Calculated properties

r²SCAN+rVV10 gives a freestanding Hf0.5Zr0.5O2 membrane with (110) faces and 6 cation layers, derived from the tetragonal P42/nmc polymorph (indexed with a = 3.6 Å, b = 3.6 Å, c = 5.2 Å, alternating Hf/Zr planes, -3% in-plane biaxial strain, unpassivated) (remark: not checked against measurements; it may have no barrier to the lower form; only metastable; the k-mesh can miss a band edge) an ionization energy averaged over both surfaces of 7.85 eV, an electron affinity χ (two-surface average) of 3.74 eV and a calculated energy band gap (counting any surface states) of 4.11 eV.
r²SCAN+rVV10 predicts that a free-standing (100) slab of polar orthorhombic (Pca21) HfO2 with 8 cation layers (polar axis [001], F-substituted surfaces, 2 O per 25 Å² on each face exchanged for 2 F apiece) (remark: the same calculation in HSE06 missed its lab check; the k-mesh can miss a band edge) has a bulk-referenced ionization potential (average of the two surfaces) of 9.46 eV.